Calculated properties

When the reaction Ge2H6(g) → GeH3* + GeH3* (dissociative adsorption; the two halves go to facing atoms of two dimer rows) at whichever two nearby dimer atoms give the lowest path (bare Si and bare Si) on bare Si(001)-(2×1) surface, biaxial strain +3.0% (A = 2.51 nm² per surface cell) is calculated with transition-state theory on r2SCAN+rVV10 (remark: this method missed its lab check on barriers; the path was followed in a higher electronic state), the lg(k/s⁻¹), adsorbed state → TS, at 800 °C is 9.8 and the lg(k/s⁻¹), adsorbed state → TS, at 1000 °C is 10.2. When a substitutional nitrogen impurity (N_O) in amorphous In-Ga-Zn-O of composition In:Ga:Zn = 1:1:2 (O site originally coordinated by three Zn at 1.96, 1.97 and 2.12 Å and one In at 2.17 Å) is calculated with r²SCAN (remark: a learned potential made the glass; not checked against measurements, and a related check on crystals missed; a single hole may be bound too weakly; one site in one model; the holes would rather be in the valence band), the effective electron–electron correlation energy U is 1.00 eV. We ran r²SCAN on wurtzite AlN with B on 8.33% of the cation sites ((0001) film at +1% biaxial strain, one quasi-random Al44B4N48 cell, single domain) (remark: not checked against measurements) and found that its e33 is 1.57 C/m², its e31 is -0.45 C/m², its e15 is -0.13 C/m² and its e31,f piezoelectric coefficient of a substrate-clamped film is -0.92 C/m². We ran r2SCAN+rVV10//rev-vdW-DF2 on the reaction AlH2F* → AlH2* + F* on W(110) (remark: the same calculation in rev-vdW-DF2 missed its lab check) and found that its activation barrier relative to the adsorbed reactant is 1.29 eV and its E_TS relative to the gas-phase reactant is -2.51 eV. When BMe3 adsorbed on fluorinated α-Al2O3(0001), with 15.3 bridging F per nm² (adsorbed as the whole molecule, 0.73 per square nanometre) is calculated with RPBE-D3//r2SCAN+rVV10 (remark: not checked against measurements), the binding energy to the surface (negative if bound) is -0.32 eV. When the gas-phase dissociative electron attachment e⁻ + ScS → Sc + S⁻ is calculated with r2SCAN-D4//ωB97X-D3(BJ) (remark: not checked against measurements), the thermodynamic threshold (T = 0 K) is 3.21 eV. When a Ga atom (bonded to 5 O; to 4 O without the defect; 3.83 Å from the defect) at an O vacancy (charge +2; the missing O was bonded to 2 Ga and 1 Zn; nearest metals Zn at 1.8 Å, Ga at 2.2 Å, Ga at 2.3 Å, Zn at 2.9 Å and Zn at 3.4 Å) in amorphous form of InGaZnO₄ is calculated with r²SCAN (remark: not checked against measurements; a learned potential made the glass; without the cell's charged background, about 0.2 eV higher per unit of positive charge; with the core hole its sign may differ), the Ga 1s XPS binding energy shift (initial-state approximation) referenced to the mean of all Ga sites in the defect-free film is -0.10 eV and the initial-state gallium 1s core-electron binding energy minus that of the same atom without the defect is -0.13 eV. When the reaction Ru(CH3C(CH)CHC(CH2)CH3)(EtCp)* → Ru(EtCp)* + CH3C(CH)CHC(CH2)CH3* on Ru(10-15) is calculated with r2SCAN+rVV10//rev-vdW-DF2 (remark: this method puts whole depositions too far uphill), the reaction energy at infinite separation of the adsorbed species is -0.86 eV. When aqueous [SiO(C2H2O3)(OH)2]²⁻ (tetrahedral, singlet, ligand bound by 1 alcohol O; ligand, in any protonation state: glycolate) is calculated with ωB97M-V/SMD//B3LYP-D4 with no outer waters, the Si charge in Knizia's intrinsic atomic orbital scheme is 1.84 e, the intrinsic atomic orbital charge on the glycolate ligand is -1.47 e, the average IAO charge per hydroxide ligand is -0.57 e, the IAO charge on the oxo ligand is -1.24 e and the highest IAO charge on any H atom is 0.408 e. We ran RPBE on r2SCAN geometries on an Cu atom occupying an Ni site in amorphous Ni₅₀Ta₅₀ (mean across local environments, one per site) (remark: not checked against measurements; a learned potential made the glass; only 2 sites gave a value; sites were chosen for an easy hop of the host's atom) and found that its solute–vacancy binding energy for an adjacent Ni vacancy (positive = attraction) is -0.08 eV and its migration barrier into a neighboring Ni vacancy is 1.29 eV. When an O atom (bonded to 4 In at 2.12 to 2.47 Å) in amorphous form of In₂O₃ (quenched, defect-free, sample ID 2) is calculated with LAK on r2SCAN geometries (remark: such values missed their lab check; a learned potential made the glass), the NQCC C_Q for ¹⁷O is 2.85 MHz. When the gas-phase ion-pair formation e⁻ + SiMe2(OH) → SiMe(OH)⁺ + CH3⁻ + e⁻ is calculated with PBE0-D3(BJ)//ωB97X-D3(BJ) (remark: not checked against measurements), the thermodynamic threshold (T = 0 K) is 10.44 eV. We ran dielectric-dependent range-separated hybrid r2SCAN on F_Se in free-standing monolayer 1T-PtSe₂ and found that its preferred charge state when the Fermi level lies at the middle of the band gap is 0.00 e, its highest thermodynamically stable charge state is 1 e and its most negative stable charge state is -1 e. When monoclinic P21/c HfO₂ co-doped with Sc (3.12%) and Ta (3.12%) on the cation sublattice (zero pressure, one Hf₃₀ScTaO₆₄ SQS) is calculated with r²SCAN (remark: not checked against measurements), the shortest lattice parameter of the pseudocubic cell is 5.108 Å, the middle pseudocubic lattice parameter is 5.176 Å and the longest pseudocubic lattice constant is 5.290 Å. When the gas-phase dissociative electron attachment e⁻ + Co(SiH3)(CO)2 → Co(CO)2 + SiH3⁻ is calculated with r2SCAN-D4//ωB97X-D3(BJ) (remark: not checked against measurements; the double hybrid and the other functionals disagree; a ground state's spin is unsure), the thermodynamic threshold (T = 0 K) is 0.52 eV. We ran CCSD(T)//ωB97X-D3(BJ) on gaseous CCl2 (name: dichloromethylene) (remark: not checked against measurements) and found that its vertical electron affinity EA_v is 1.16 eV and its anion vertical detachment energy is 1.89 eV.